[MACE-MPA-0 (machine-learned potential)] Cu2CdSnO4 (P4mm): formation energy from the elements = -0.79 eV/atom
[GGA-PBE] Li2CdPb (F-43m) (remark: doubtful): average v_F = 7.504 10⁵ m/s